| compound | symmetry | method | magnetic moment [μB per atom] |
|---|---|---|---|
| Hf5N6Sc | No. 12 | DFT (LDA) | 0.00 |
| h-ditungsten trinitride | - | r2SCAN+rVV10 | 0.00 |